* YRh₂Zn₁₀ [Fmmm]: r2SCAN meta-GGA unscreened plasma frequency 5.08 eV, root mean square (RMS) electron velocity on the Fermi surface 6.02 ×10⁵ m/s, product of electrical resistivity ρ and carrier mean free path λ 12.2 ×10⁻¹⁶ Ω m², lowest plasma frequency ωp 4.81 eV, largest principal value of ωp 5.41 eV, ρ0λ along the best axis 11.1 ×10⁻¹⁶ Ω m²
* Y₂TaNbGe₂ [P4̄m2]: r2SCAN meta-GGA unscreened plasma frequency 3.35 eV, root mean square (RMS) electron velocity on the Fermi surface 5.51 ×10⁵ m/s, product of electrical resistivity ρ and carrier mean free path λ 25.7 ×10⁻¹⁶ Ω m², lowest plasma frequency ωp 2.02 eV, largest principal value of ωp 3.84 eV, ρ0λ along the best axis 20.2 ×10⁻¹⁶ Ω m²
* Ni₂SbSe₃ [R3̄m]: r2SCAN+rVV10 unscreened plasma frequency 4.07 eV, root mean square (RMS) electron velocity on the Fermi surface 5.28 ×10⁵ m/s, product of electrical resistivity ρ and carrier mean free path λ 16.8 ×10⁻¹⁶ Ω m², lowest plasma frequency ωp 3.26 eV, largest principal value of ωp 4.42 eV, ρ0λ along the best axis 14.4 ×10⁻¹⁶ Ω m²
* SrLa₂Se₃ [Immm]: r2SCAN+rVV10 unscreened plasma frequency 4.19 eV, root mean square (RMS) electron velocity on the Fermi surface 6.57 ×10⁵ m/s, product of electrical resistivity ρ and carrier mean free path λ 18.9 ×10⁻¹⁶ Ω m², lowest plasma frequency ωp 3.50 eV, largest principal value of ωp 4.55 eV, ρ0λ along the best axis 16.7 ×10⁻¹⁶ Ω m²
* Ca₃Ga₂Si [Pnma]: r2SCAN meta-GGA unscreened plasma frequency 2.35 eV, root mean square (RMS) electron velocity on the Fermi surface 3.05 ×10⁵ m/s, product of electrical resistivity ρ and carrier mean free path λ 30.6 ×10⁻¹⁶ Ω m², lowest plasma frequency ωp 1.18 eV, largest principal value of ωp 3.67 eV, ρ0λ along the best axis 13.6 ×10⁻¹⁶ Ω m²
* ScMn₂Al [P4mm]: r2SCAN meta-GGA unscreened plasma frequency 3.06 eV, root mean square (RMS) electron velocity on the Fermi surface 3.79 ×10⁵ m/s, product of electrical resistivity ρ and carrier mean free path λ 21.3 ×10⁻¹⁶ Ω m², lowest plasma frequency ωp 0.57 eV, largest principal value of ωp 3.73 eV, ρ0λ along the best axis 14.4 ×10⁻¹⁶ Ω m²
* LaY₂ScS₄ [P2/m]: r2SCAN meta-GGA unscreened plasma frequency 5.58 eV, root mean square (RMS) electron velocity on the Fermi surface 6.98 ×10⁵ m/s, product of electrical resistivity ρ and carrier mean free path λ 11.8 ×10⁻¹⁶ Ω m², lowest plasma frequency ωp 5.47 eV, largest principal value of ωp 5.78 eV, ρ0λ along the best axis 11.0 ×10⁻¹⁶ Ω m²
* TbPuPBr₂ [P3m1]: r2SCAN+rVV10 unscreened plasma frequency 1.68 eV, root mean square (RMS) electron velocity on the Fermi surface 3.13 ×10⁵ m/s, product of electrical resistivity ρ and carrier mean free path λ 65.2 ×10⁻¹⁶ Ω m², lowest plasma frequency ωp 0.35 eV, largest principal value of ωp 2.04 eV, ρ0λ along the best axis 44.1 ×10⁻¹⁶ Ω m²
* Sc₃Zn₂Ga₄ [C2/m]: r2SCAN meta-GGA unscreened plasma frequency 4.41 eV, root mean square (RMS) electron velocity on the Fermi surface 5.24 ×10⁵ m/s, product of electrical resistivity ρ and carrier mean free path λ 14.3 ×10⁻¹⁶ Ω m², lowest plasma frequency ωp 4.06 eV, largest principal value of ωp 4.86 eV, ρ0λ along the best axis 12.3 ×10⁻¹⁶ Ω m²
* In3Te [R-3m]: r2SCAN+rVV10 unscreened plasma frequency 6.08 eV, root mean square (RMS) electron velocity on the Fermi surface 10.5 ×10⁵ m/s, product of electrical resistivity ρ and carrier mean free path λ 14.4 ×10⁻¹⁶ Ω m², lowest plasma frequency ωp 5.99 eV, largest principal value of ωp 6.26 eV, ρ0λ along the best axis 13.1 ×10⁻¹⁶ Ω m²
* V₅W₄Ru [P4/mmm]: r2SCAN meta-GGA unscreened plasma frequency 5.81 eV, root mean square (RMS) electron velocity on the Fermi surface 6.10 ×10⁵ m/s, product of electrical resistivity ρ and carrier mean free path λ 9.74 ×10⁻¹⁶ Ω m², lowest plasma frequency ωp 5.00 eV, largest principal value of ωp 6.18 eV, ρ0λ along the best axis 8.69 ×10⁻¹⁶ Ω m²
* Mg₅Cu₂Ga₅ [C2/m]: r2SCAN meta-GGA unscreened plasma frequency 6.40 eV, root mean square (RMS) electron velocity on the Fermi surface 9.59 ×10⁵ m/s, product of electrical resistivity ρ and carrier mean free path λ 12.2 ×10⁻¹⁶ Ω m², lowest plasma frequency ωp 5.71 eV, largest principal value of ωp 7.12 eV, ρ0λ along the best axis 10.3 ×10⁻¹⁶ Ω m²
* Ta₃V₈Sn [P3m1]: r2SCAN meta-GGA unscreened plasma frequency 2.49 eV, root mean square (RMS) electron velocity on the Fermi surface 2.10 ×10⁵ m/s, product of electrical resistivity ρ and carrier mean free path λ 17.8 ×10⁻¹⁶ Ω m², lowest plasma frequency ωp 1.48 eV, largest principal value of ωp 2.86 eV, ρ0λ along the best axis 13.8 ×10⁻¹⁶ Ω m²
* ordered YTe₀.₂₅Se₀.₇₅ [Pm3̄m]: r2SCAN+rVV10 unscreened plasma frequency 5.97 eV, root mean square (RMS) electron velocity on the Fermi surface 8.16 ×10⁵ m/s, product of electrical resistivity ρ and carrier mean free path λ 11.7 ×10⁻¹⁶ Ω m²
* ordered Hf₀.₅Zr₁.₅Cu [P4mm]: r2SCAN meta-GGA unscreened plasma frequency 3.39 eV, root mean square (RMS) electron velocity on the Fermi surface 4.07 ×10⁵ m/s, product of electrical resistivity ρ and carrier mean free path λ 18.8 ×10⁻¹⁶ Ω m², lowest plasma frequency ωp 2.82 eV, largest principal value of ωp 3.64 eV, ρ0λ along the best axis 15.5 ×10⁻¹⁶ Ω m²
* Ni6InAl [P4/mmm]: r2SCAN meta-GGA unscreened plasma frequency 4.27 eV, root mean square (RMS) electron velocity on the Fermi surface 3.91 ×10⁵ m/s, product of electrical resistivity ρ and carrier mean free path λ 12.4 ×10⁻¹⁶ Ω m², lowest plasma frequency ωp 4.11 eV, largest principal value of ωp 4.35 eV, ρ0λ along the best axis 11.9 ×10⁻¹⁶ Ω m²
* BaMgGa₂Sn₂ [P3̄m1]: r2SCAN meta-GGA unscreened plasma frequency 4.26 eV, root mean square (RMS) electron velocity on the Fermi surface 8.48 ×10⁵ m/s, product of electrical resistivity ρ and carrier mean free path λ 26.0 ×10⁻¹⁶ Ω m², lowest plasma frequency ωp 1.90 eV, largest principal value of ωp 5.04 eV, ρ0λ along the best axis 19.4 ×10⁻¹⁶ Ω m²
* LaPt₄In₄ [P6₃/mmc]: r2SCAN meta-GGA unscreened plasma frequency 4.88 eV, root mean square (RMS) electron velocity on the Fermi surface 7.49 ×10⁵ m/s, product of electrical resistivity ρ and carrier mean free path λ 16.0 ×10⁻¹⁶ Ω m², lowest plasma frequency ωp 3.14 eV, largest principal value of ωp 5.55 eV, ρ0λ along the best axis 12.5 ×10⁻¹⁶ Ω m²
* Hf₂Pt₂Sn [P4/mbm]: r2SCAN meta-GGA unscreened plasma frequency 4.37 eV, root mean square (RMS) electron velocity on the Fermi surface 6.18 ×10⁵ m/s, product of electrical resistivity ρ and carrier mean free path λ 16.8 ×10⁻¹⁶ Ω m², lowest plasma frequency ωp 3.27 eV, largest principal value of ωp 5.99 eV, ρ0λ along the best axis 9.35 ×10⁻¹⁶ Ω m²
* Ba₅Sn₂Bi₅ [C2/m]: r2SCAN+rVV10 unscreened plasma frequency 1.59 eV, root mean square (RMS) electron velocity on the Fermi surface 3.42 ×10⁵ m/s, product of electrical resistivity ρ and carrier mean free path λ 72.1 ×10⁻¹⁶ Ω m², lowest plasma frequency ωp 0.84 eV, largest principal value of ωp 2.02 eV, ρ0λ along the best axis 45.5 ×10⁻¹⁶ Ω m²
* CaIr2SiAs [P4/nmm]: r2SCAN meta-GGA unscreened plasma frequency 4.07 eV, root mean square (RMS) electron velocity on the Fermi surface 4.90 ×10⁵ m/s, product of electrical resistivity ρ and carrier mean free path λ 16.1 ×10⁻¹⁶ Ω m², lowest plasma frequency ωp 2.56 eV, largest principal value of ωp 4.65 eV, ρ0λ along the best axis 12.7 ×10⁻¹⁶ Ω m²
* LaCu₂Al₄ [Pnma]: r2SCAN meta-GGA unscreened plasma frequency 3.43 eV, root mean square (RMS) electron velocity on the Fermi surface 5.44 ×10⁵ m/s, product of electrical resistivity ρ and carrier mean free path λ 23.9 ×10⁻¹⁶ Ω m², lowest plasma frequency ωp 2.70 eV, largest principal value of ωp 4.28 eV, ρ0λ along the best axis 15.8 ×10⁻¹⁶ Ω m²
* Y8RuAg2 [C2/m]: r2SCAN meta-GGA unscreened plasma frequency 1.72 eV, root mean square (RMS) electron velocity on the Fermi surface 2.15 ×10⁵ m/s, product of electrical resistivity ρ and carrier mean free path λ 37.3 ×10⁻¹⁶ Ω m², lowest plasma frequency ωp 1.51 eV, largest principal value of ωp 1.93 eV, ρ0λ along the best axis 29.0 ×10⁻¹⁶ Ω m²
* VMoPt4 [Pmmm]: r2SCAN meta-GGA unscreened plasma frequency 4.40 eV, root mean square (RMS) electron velocity on the Fermi surface 4.78 ×10⁵ m/s, product of electrical resistivity ρ and carrier mean free path λ 13.7 ×10⁻¹⁶ Ω m², lowest plasma frequency ωp 3.37 eV, largest principal value of ωp 5.69 eV, ρ0λ along the best axis 8.57 ×10⁻¹⁶ Ω m²